- Co3InPbS2 (R-3m): PBEsol calculated minimum vertical band gap 0.186 eV
- hexagonal CoCuGa₆ (P6̄m2, hexagonal): PET-OMat-S (machine-learned potential) (remark: without LO-TO splitting) highest-frequency Γ mode without LO–TO splitting 195 cm⁻¹
- cubic TiTaRu₂ (Fm3̄m, cubic), P = 12 GPa: LDA average vF 3.803 10⁵ m/s
- orthorhombic CdZnSSe (Pmm2, orthorhombic), (100) plane strained biaxially by +1.5%: MACE-MPA-0 (machine-learned potential) lowest q = 0 optical phonon frequency ν_opt (minus sign if imaginary) 58.03 cm⁻¹
- RuSi2 (Fm-3m): LDA DOS near EF (about ±0.2 eV) 0.728 states/eV per atom, average vF 5.800 10⁵ m/s
- GaAlSb2 (P3m1): MACE-MPA-0+D3(BJ) (machine-learned potential) mean atomic volume 28.8 Å3/atom
- ZrSnS2Se2 (P3m1), -2% uniaxial strain along [1-100]: PBE+D3(BJ) average Poisson strain 0.468 %
- cubic NbAg₃ (Pm3̄m, cubic): PBE lowest q = 0 optical phonon frequency ν_opt (minus sign if imaginary) 61.80 cm⁻¹